According to r²SCAN, TiTa$_{2}$W$_{3}$ (space group P2/m) (under biaxial strain of -1.2% in the (100) plane) has an electronic density of states near the Fermi level (within about 0.2 eV) of 0.889 states/eV per atom, a ΔE vs. the undeformed cell of 5.451 meV atom⁻¹ and a direction-averaged in-plane stress σ$_{ip}$ (positive for tension) of -4.147 GPa.
At the PET-OMat-S (machine-learned potential) level, SrFePt (space group Imma) (+2.4% uniaxial strain along [100], other dimensions held) shows a ΔE vs. the undeformed cell of 5.497 meV atom⁻¹ and an applied uniaxial stress (σ > 0 for tension) of 3.513 GPa.